Calculated properties

Compound  System  Theory  Remark  Result
free pair of neutral fluorine and cobalt atoms  lowest electronic state found, relative to the separate atoms  scalar-relativistic CCSD(T)  not checked against measurements  interatomic potential at 0.4 Å 951.9 eV; interatomic potential at 0.45 Å 658.7 eV; interatomic potential at 0.5 Å 464.1 eV; interatomic potential at 0.6 Å 245.2 eV; interatomic potential at 0.7 Å 139.7 eV; interatomic potential at 0.8 Å 83.25 eV
free pair of neutral sodium and krypton atoms  lowest electronic state found, relative to the separate atoms  scalar-relativistic LDA  not checked against measurements  interatomic potential at 1.8 Å 4.407 eV; interatomic potential at 2 Å 2.058 eV; interatomic potential at 2.2 Å 0.952 eV; interatomic potential at 2.4 Å 0.435 eV; interatomic potential at 2.6 Å 0.193 eV; interatomic potential at 2.8 Å 0.076 eV
free pair of neutral chlorine and selenium atoms  lowest electronic state found, relative to the separate atoms  scalar-relativistic MP2  not checked against measurements  interatomic potential at 0.4 Å 2096.0 eV; interatomic potential at 0.45 Å 1550.6 eV; interatomic potential at 0.5 Å 1142.4 eV; interatomic potential at 0.6 Å 627.5 eV; interatomic potential at 0.7 Å 374.1 eV; interatomic potential at 0.8 Å 238.8 eV
free pair of neutral silver and thallium atoms  lowest electronic state found, relative to the separate atoms  scalar-relativistic ωB97M-V  not checked against measurements  interatomic potential at 0.4 Å 8406.1 eV; interatomic potential at 0.45 Å 5870.2 eV; interatomic potential at 0.5 Å 4235.9 eV; interatomic potential at 0.6 Å 2366.3 eV; interatomic potential at 0.7 Å 1369.3 eV; interatomic potential at 0.8 Å 812.6 eV
free pair of neutral carbon and iron atoms  lowest electronic state found, relative to the separate atoms  scalar-relativistic LDA  not checked against measurements  interatomic potential at 0.35 Å 892.4 eV; interatomic potential at 0.4 Å 637.3 eV; interatomic potential at 0.45 Å 462.7 eV; interatomic potential at 0.5 Å 335.7 eV; interatomic potential at 0.6 Å 174.9 eV; interatomic potential at 0.7 Å 90.02 eV
free pair of neutral germanium and iridium atoms  lowest electronic state found, relative to the separate atoms  scalar-relativistic MP2  not checked against measurements; lacks spin-orbit coupling, which matters here  interatomic potential at 1.6 Å 5.275 eV; interatomic potential at 1.8 Å -1.857 eV; interatomic potential at 2 Å -4.629 eV
free pair of neutral magnesium and strontium atoms  lowest electronic state found, relative to the separate atoms  scalar-relativistic Hartree-Fock  not checked against measurements  interatomic potential at 0.5 Å 965.7 eV; interatomic potential at 0.6 Å 553.4 eV; interatomic potential at 0.7 Å 328.5 eV; interatomic potential at 0.8 Å 209.2 eV; interatomic potential at 0.9 Å 142.1 eV; interatomic potential at 1 Å 100.6 eV
free pair of neutral selenium and gold atoms  lowest electronic state found, relative to the separate atoms  scalar-relativistic CCSD(T)  not checked against measurements  interatomic potential at 1.8 Å 2.254 eV; interatomic potential at 2 Å -1.145 eV; interatomic potential at 2.2 Å -2.197 eV
free pair of neutral neon and lanthanum atoms  lowest electronic state found, relative to the separate atoms  scalar-relativistic MP2  not checked against measurements; less sure, as one determinant describes the pair poorly  interatomic potential at 1.3 Å 28.03 eV
free pair of neutral cadmium and tungsten atoms  lowest electronic state found, relative to the separate atoms  scalar-relativistic Hartree-Fock  not checked against measurements  interatomic potential at 0.9 Å 427.8 eV; interatomic potential at 1 Å 266.8 eV
free pair of neutral calcium and lutetium atoms  lowest electronic state found, relative to the separate atoms  scalar-relativistic r²SCAN  not checked against measurements  interatomic potential at 0.7 Å 588.4 eV; interatomic potential at 0.8 Å 353.5 eV; interatomic potential at 0.9 Å 217.3 eV; interatomic potential at 1 Å 137.9 eV; interatomic potential at 1.1 Å 89.74 eV; interatomic potential at 1.2 Å 59.85 eV
an isolated pair of neutral Rb atoms  lowest electronic state found, relative to the separate atoms  scalar-relativistic MP2  not checked against measurements  interatomic potential at 1.3 Å 72.98 eV; interatomic potential at 1.4 Å 52.44 eV; interatomic potential at 1.5 Å 38.04 eV; interatomic potential at 1.6 Å 27.77 eV; interatomic potential at 1.8 Å 14.89 eV; interatomic potential at 2 Å 7.982 eV
free pair of neutral carbon and cesium atoms  lowest electronic state found, relative to the separate atoms  scalar-relativistic MP2  not checked against measurements  interatomic potential at 1 Å 70.08 eV; interatomic potential at 1.1 Å 44.95 eV; interatomic potential at 1.2 Å 28.52 eV; interatomic potential at 1.3 Å 17.98 eV; interatomic potential at 1.4 Å 11.27 eV; interatomic potential at 1.5 Å 6.998 eV
free pair of neutral nickel and gallium atoms  lowest electronic state found, relative to the separate atoms  scalar-relativistic CCSD(T)  not checked against measurements  interatomic potential at 1.3 Å 20.16 eV; interatomic potential at 1.4 Å 11.67 eV; interatomic potential at 1.5 Å 6.360 eV; interatomic potential at 1.6 Å 3.044 eV; interatomic potential at 1.8 Å -0.230 eV; interatomic potential at 2 Å -1.478 eV
free pair of neutral magnesium and yttrium atoms  lowest electronic state found, relative to the separate atoms  scalar-relativistic CCSD(T)  not checked against measurements; less sure, as one determinant describes the pair poorly  interatomic potential at 1.5 Å 17.46 eV; interatomic potential at 1.8 Å 7.183 eV; interatomic potential at 2 Å 4.177 eV; interatomic potential at 2.2 Å 2.406 eV; interatomic potential at 2.6 Å 0.777 eV
an isolated pair of neutral C and Kr atoms  lowest electronic state found, relative to the separate atoms  scalar-relativistic MP2  not checked against measurements  interatomic potential at 0.125 Å 10187.4 eV; interatomic potential at 0.15 Å 7341.4 eV; interatomic potential at 0.2 Å 4224.0 eV; interatomic potential at 0.25 Å 2712.0 eV; interatomic potential at 0.3 Å 1861.3 eV; interatomic potential at 0.35 Å 1289.5 eV
free pair of neutral hydrogen and magnesium atoms  lowest electronic state found, relative to the separate atoms  scalar-relativistic CCSD(T)  not checked against measurements  interatomic potential at 0.05 Å 2541.2 eV; interatomic potential at 0.07 Å 1641.2 eV; interatomic potential at 0.1 Å 997.6 eV; interatomic potential at 0.125 Å 710.8 eV; interatomic potential at 0.15 Å 527.0 eV; interatomic potential at 0.2 Å 312.7 eV
free pair of neutral magnesium and vanadium atoms  lowest electronic state found, relative to the separate atoms  scalar-relativistic Hartree-Fock  not checked against measurements  interatomic potential at 0.15 Å 9682.7 eV; interatomic potential at 0.2 Å 5530.4 eV; interatomic potential at 0.25 Å 3476.4 eV; interatomic potential at 0.3 Å 2364.7 eV; interatomic potential at 0.35 Å 1663.7 eV; interatomic potential at 0.4 Å 1159.0 eV
free pair of neutral lithium and cadmium atoms  lowest electronic state found, relative to the separate atoms  scalar-relativistic CCSD(T)  not checked against measurements  interatomic potential at 2.4 Å 0.182 eV; interatomic potential at 2.6 Å 0.006 eV
free pair of neutral strontium and platinum atoms  lowest electronic state found, relative to the separate atoms  scalar-relativistic LDA  not checked against measurements  interatomic potential at 0.35 Å 10017.0 eV; interatomic potential at 0.4 Å 6897.0 eV; interatomic potential at 0.45 Å 4845.4 eV; interatomic potential at 0.5 Å 3432.9 eV; interatomic potential at 0.6 Å 1833.1 eV; interatomic potential at 0.7 Å 1059.0 eV
free pair of neutral potassium and palladium atoms  lowest electronic state found, relative to the separate atoms  scalar-relativistic Hartree-Fock  not checked against measurements  interatomic potential at 0.6 Å 903.9 eV; interatomic potential at 0.7 Å 536.2 eV; interatomic potential at 0.8 Å 314.7 eV; interatomic potential at 0.9 Å 190.6 eV; interatomic potential at 1 Å 119.8 eV; interatomic potential at 1.1 Å 77.41 eV
free pair of neutral barium and lanthanum atoms  lowest electronic state found, relative to the separate atoms  scalar-relativistic Hartree-Fock  not checked against measurements  interatomic potential at 1.4 Å 96.53 eV; interatomic potential at 1.5 Å 69.37 eV; interatomic potential at 1.6 Å 49.64 eV; interatomic potential at 1.8 Å 25.70 eV; interatomic potential at 2 Å 13.20 eV; interatomic potential at 2.2 Å 6.778 eV
an isolated pair of neutral Ti and Kr atoms  lowest electronic state found, relative to the separate atoms  scalar-relativistic PBE0  not checked against measurements  interatomic potential at 0.6 Å 781.3 eV; interatomic potential at 0.7 Å 485.4 eV; interatomic potential at 0.8 Å 309.9 eV; interatomic potential at 0.9 Å 199.7 eV; interatomic potential at 1 Å 130.3 eV; interatomic potential at 1.1 Å 87.14 eV
free pair of neutral nickel and ruthenium atoms  lowest electronic state found, relative to the separate atoms  scalar-relativistic ωB97M-V  not checked against measurements  interatomic potential at 0.7 Å 550.8 eV; interatomic potential at 0.8 Å 312.4 eV; interatomic potential at 0.9 Å 184.3 eV; interatomic potential at 1 Å 110.9 eV; interatomic potential at 1.1 Å 66.91 eV; interatomic potential at 1.2 Å 40.08 eV
free pair of neutral sodium and hafnium atoms  lowest electronic state found, relative to the separate atoms  scalar-relativistic r²SCAN  not checked against measurements; lacks spin-orbit coupling, which matters here  interatomic potential at 2.6 Å 0.070 eV; interatomic potential at 2.8 Å -0.170 eV
free pair of neutral hydrogen and silver atoms  lowest electronic state found, relative to the separate atoms  scalar-relativistic PBE0  not checked against measurements  interatomic potential at 0.6 Å 56.54 eV; interatomic potential at 0.7 Å 31.15 eV; interatomic potential at 0.8 Å 17.26 eV; interatomic potential at 0.9 Å 9.261 eV; interatomic potential at 1 Å 4.481 eV; interatomic potential at 1.1 Å 1.567 eV
an isolated pair of neutral Kr and Bi atoms  lowest electronic state found, relative to the separate atoms  scalar-relativistic PBE0  not checked against measurements; lacks spin-orbit coupling, which matters here  interatomic potential at 3 Å 0.538 eV; interatomic potential at 3.25 Å 0.249 eV; interatomic potential at 3.5 Å 0.111 eV; interatomic potential at 3.75 Å 0.045 eV
free pair of neutral nitrogen and cesium atoms  lowest electronic state found, relative to the separate atoms  scalar-relativistic r²SCAN  not checked against measurements  interatomic potential at 1.1 Å 41.93 eV; interatomic potential at 1.2 Å 25.03 eV; interatomic potential at 1.3 Å 14.68 eV; interatomic potential at 1.4 Å 8.428 eV; interatomic potential at 1.5 Å 4.704 eV; interatomic potential at 1.6 Å 2.532 eV
free pair of neutral phosphorus and nickel atoms  lowest electronic state found, relative to the separate atoms  scalar-relativistic CCSD(T)  not checked against measurements; less sure, as one determinant describes the pair poorly  interatomic potential at 1.5 Å 2.649 eV
free pair of neutral selenium and bromine atoms  lowest electronic state found, relative to the separate atoms  scalar-relativistic PBE0  not checked against measurements  interatomic potential at 0.3 Å 7705.0 eV; interatomic potential at 0.35 Å 5168.4 eV; interatomic potential at 0.4 Å 3614.8 eV; interatomic potential at 0.45 Å 2574.6 eV; interatomic potential at 0.5 Å 1886.8 eV; interatomic potential at 0.6 Å 1074.9 eV
an isolated pair of neutral Rh and Ir atoms  lowest electronic state found, relative to the separate atoms  scalar-relativistic CCSD(T)  not checked against measurements  interatomic potential at 0.4 Å 7812.6 eV; interatomic potential at 1 Å 245.8 eV
free pair of neutral potassium and silver atoms  lowest electronic state found, relative to the separate atoms  scalar-relativistic PBE0  not checked against measurements  interatomic potential at 1.2 Å 54.20 eV; interatomic potential at 1.3 Å 36.09 eV; interatomic potential at 1.4 Å 24.00 eV; interatomic potential at 1.5 Å 15.92 eV; interatomic potential at 1.6 Å 10.52 eV; interatomic potential at 1.8 Å 4.433 eV